K4PbF6 [#167] / hybrid DFT (HSE06) / theoretical min. direct gap: 6.21 eV / theoretical band gap with SOC: 5.57 eV / theoretical min. direct gap (incl. SOC): 5.57 eV
Ba2Mn2As2O [#12] / hybrid DFT (HSE06) / theoretical min. direct gap: 1.62 eV
BaZnOSe [Cmcm] / hybrid DFT (HSE06) / theoretical min. direct gap: 3.01 eV / theoretical band gap with SOC: 2.98 eV
C17H14O7 [#2] / hybrid DFT (HSE06) / theoretical min. direct gap: 2.72 eV / theoretical band gap with SOC: 2.69 eV
Ag2SnSeS2 [Cmc21] / hybrid DFT (HSE06) / theoretical min. direct gap: 1.04 eV / theoretical band gap with SOC: 1.04 eV / theoretical min. direct gap (incl. SOC): 1.04 eV
FeIn2Te4 [#82] / hybrid DFT (HSE06) / theoretical min. direct gap: 1.95 eV / theoretical band gap with SOC: 1.60 eV
PrIn2Cl5 [Pnma] / hybrid DFT (HSE06) (remark: 4f levels left out) / theoretical min. direct gap: 3.23 eV
FrAuBr2Cl [I4/mmm] / hybrid DFT (HSE06) / theoretical min. direct gap: 0.88 eV / theoretical band gap with SOC: 0.82 eV / theoretical min. direct gap (incl. SOC): 0.85 eV
YBi2NiO6 [#146] / hybrid DFT (HSE06) / theoretical min. direct gap: 1.24 eV / theoretical band gap with SOC: 1.11 eV
C12H12CoN8 [#14] / r2SCAN+rVV10 / theoretical min. direct gap: 1.31 eV
CsLiUCl5 [C2/c] / r2SCAN+U / theoretical min. direct gap: 2.44 eV / theoretical band gap with SOC: 2.14 eV
K3MnCrO8 [#160] / hybrid DFT (HSE06) / theoretical min. direct gap: 2.10 eV / theoretical band gap with SOC: 2.05 eV
rubidium aluminum sulfate (RbAl(SO4)2) [#164] / hybrid DFT (HSE06) / theoretical min. direct gap: 7.68 eV / theoretical band gap with SOC: 7.67 eV
Sr2TiSnO6 [#12] / GW (G0W0 from r2SCAN) / theoretical min. direct gap: 5.25 eV / quasi-particle pole strength at the valence band top: 0.75 / spectral weight of the quasiparticle peak at the CBM: 0.77 / theoretical band gap with SOC: 5.25 eV / theoretical min. direct gap (incl. SOC): 5.25 eV
AuGaTe [P21/c] / hybrid DFT (HSE06) / theoretical min. direct gap: 0.86 eV / theoretical band gap with SOC: 0.58 eV / theoretical min. direct gap (incl. SOC): 0.86 eV
Mg3HgCl8 [#166] / hybrid DFT (HSE06) / theoretical min. direct gap: 3.80 eV / theoretical band gap with SOC: 3.75 eV / theoretical min. direct gap (incl. SOC): 3.75 eV